{"formula": "zirconium diboride (ZrB₂)", "sg": "No. 191", "case": "diffusion of interstitial F, highest-D direction, (001) in-plane", "xc": "RPBE + harmonic transition-state theory on rescaled r2SCAN geometries and vibrations", "remark": "not checked against measurements; most of the impurity would be trapped at vacancies, so a measured diffusivity would be lower", "log10 of the diffusivity in m²/s (100 °C)": -22.0, "log10 of the diffusivity in m²/s (400 °C)": -15.1, "log10 of the diffusivity in m²/s (800 °C)": -11.8, "activation energy of diffusion (Arrhenius slope at 400 °C) [eV]": 1.16, "log10 of the diffusion prefactor D0 in m²/s (400 °C)": -6.4}